Calculated properties

Task: estimate the r2SCAN result for a (100) slab of rutile titanium(IV) oxide (4.6 Å film).
Answer: mean NN distance 1.822 angstrom, separation of the film's two opposite outermost atomic planes 4.097 angstrom and minimum atomic pair distance r$_{min}$ 1.812 angstrom

Task: estimate the PBEsol result for CN$_5$Ta$_2$W$_4$ (Cm, #8).
Answer: E$_{form}$ -0.61 eV/atom

Task: estimate the PBEsol result for TiNiGe (Pnma).
Answer: E$_{form}$ -0.75 eV/atom

Q: What does rSCAN give for C$_6$Si$_5$Sn (R3, #146)?
A: The theoretical widest DOS gap near the Fermi level E$_F$ is 2.779 eV and the theoretical gap between the highest occupied and lowest unoccupied levels is 2.779 eV.

Q: What does PBEsol give for Bi substituting for Se in Pb$_3$S$_2$Se (I4/mmm, #139) (1 in 5) (remark: doubtful)?
A: The substitution energy E$_{sub}$ is 2.28 eV.

Task: estimate the LDA result for Sn substituting for Sb (site 2 of 2) in GST-124 (R3m, #160) (1 in 8) (remark: doubtful: it includes the strain energy of another functional's geometry).
Answer: substitution energy E$_{sub}$ -0.43 eV

Task: estimate the revTPSS result for a sheet of BiSc3Se2S4 (remark: doubtful).
Answer: ionization energy 6.74 eV

Q: What does LDA give for a freestanding sheet of beta-H$_2$NiO$_2$ (2 layers)?
A: The ionization energy is 2.18 eV.

Q: What does PBE+D3(BJ) give for Sb substituting for Se in hafnium(IV) selenide (P-3m1, #164) (under -3% of biaxial strain in the (0001) plane, 1 in 18)?
A: The substitution energy E$_{sub}$ is 2.35 eV.

Task: estimate the r2SCAN result for a neutral Sn-on-Ge antisite in Sn2GeSi (R3m) (28-atom cell, from the pure elements) (remark: doubtful: it includes the strain energy of another functional's geometry).
Answer: formation energy E$_f$ 0.04 eV

Task: estimate the revPBE+D3(BJ) result for tripotassium phosphide (P6$_3$/mmc, #194).
Answer: theoretical bandgap energy 0.36 eV

Q: What does r2SCAN give for a (101) slab of vanadium diantimonide (I4/mcm, #140) (4.2 Å film)?
A: The density of electronic states g(E) within roughly 0.2 eV on either side of the Fermi level is 0.824 states/eV per atom.

Task: estimate the rev-vdW-DF2 result for a freestanding sheet of ordered CrCl$_{1.5}$Br$_{1.5}$ (R3, #146) (1 layer) (remark: doubtful).
Answer: ionization energy 6.36 eV

Task: estimate the PBEsol result for a (001) slab of rutile iridium(IV) oxide (6.3 Å film).
Answer: mean NN distance 1.909 angstrom, separation of the film's two opposite outermost atomic planes 4.822 angstrom and minimum atomic pair distance r$_{min}$ 1.885 angstrom

Q: What does PBE give for a neutral Ta interstitial in LuScTa$_2$O$_8$ (lutetium scandium tantalum oxide) (P2, #3) (24-atom cell, from the pure elements) (remark: doubtful: it includes the strain energy of another functional's geometry)?
A: The formation energy E$_f$ is 4.91 eV.

Task: estimate the PBE result for a (110) slab of chalcopyrite silver aluminium diselenide (6.4 Å film).
Answer: surface formation energy 0.31 J m⁻²

Task: estimate the PBEsol result for ordered Sc$_{0.5}$Al$_{0.5}$N (P3m1, #156).
Answer: volume per atom 12.2 Å3/atom

Task: estimate the PBE+D3(BJ) result for MoSSe$_3$W (P3m1, #156).
Answer: theoretical bandgap energy 0.71 eV

Q: What does PBEsol give for Bi substituting for Te (3-fold site) in CsGdCdTe3 (Cmcm) (1 in 18)?
A: The unit-cell parameter a is 4.465 angstrom, the cell parameter along the b axis is 16.82 angstrom, the c-axis length is 11.68 angstrom, the ⟨d⟩ from the doped site to its 3 NNs is 3.091 angstrom and the relative change in mean atomic volume is -0.245 %.

Task: estimate the HSE06@PBE result for the (110) surface of RbBr (Pm-3m) (16.8 Å film).
Answer: theoretical bandgap energy 4.98 eV
Experimentally, bulk RbBr (rocksalt, Fm-3m) has a band gap of 7.4 eV.

Q: What does PBEsol give for Zn substituting for Cu (7-fold site) in Cu$_3$Se$_2$ (copper selenide) (Cm, #8) (1 in 18)?
A: The density of electronic states g(E) within roughly 0.4 eV on either side of the Fermi level is 0.534 states/eV per atom.

Task: estimate the PW91 result for a (100) slab of FeB-type titanium monosilicide (6.5 Å film) (remark: doubtful: it includes the strain energy of another functional's geometry).
Answer: surface formation energy 2.36 J m⁻²

Q: What does HSE03 give for C$_2$SiTi (P6$_3$mc, #186)?
A: The theoretical widest DOS gap near the Fermi level E$_F$ is 1.813 eV and the theoretical gap between the highest occupied and lowest unoccupied levels is 1.813 eV.

Task: estimate the r2SCAN result for Al$_{10}$BGaN$_{12}$ (P1, #1) (remark: doubtful: it includes the strain energy of another functional's geometry).
Answer: E$_{form}$ -1.50 eV/atom